Computed values

Crystal & Symmetry & Case & Functional & Remark & E_vac − E_CBM [eV] \\
\hline
MoW2S3Se3 & Cm & ultrathin sheet, 1 layer thick & rev-vdW-DF2 & doubtful & 4.05 \\